When Al substituting for In in Ag4InBi (F-43m) (1 in 4) is calculated with optB88-vdW (remark: doubtful: it includes the strain energy of another functional's geometry), the substitutional energy is 0.5 eV.
When Ir3S2Te4 (C2/m) is calculated with DFT-HSE06 (remark: doubtful: it includes the strain energy of another functional's geometry), the heat of formation is -0.4 eV atom⁻¹.
When a (100)-oriented surface of MnAu2Ag (I-4m2) (4.0 Å thick film) is calculated with HSEsol, the maximum local spin moment is 4.642 μ_B.
When V11Mo (Immm) is calculated with SevenNet-l3i5 (machine-learned potential), the bulk modulus K is 184 GPa.
When neutral Sr_Mg (site 1 of 3) in SrMg6Al2 (P4/mmm) (supercell of 72 atoms) is calculated with DFT-PBEsol, the density of states within about 0.4 eV of the Fermi energy is 0.462 states/eV per atom.
When Ti2ZrMoSe6S2 (C2) is calculated with DFT-HSE06, the magnetic moment is 0.2 μB/atom.
We ran r2SCAN+SOC on neutral H_i in Hf2S3 (R-3) (supercell of 30 atoms, under sulfur-rich conditions) (remark: doubtful: it includes the strain energy of another functional's geometry) and found that its E_form is 0.5 eV.
We ran DFT-PBEsol on Pb4SSeTe2 (Cm) and found that its lowest optical phonon frequency at Γ (imaginary shown as negative) is 26.55 cm^-1.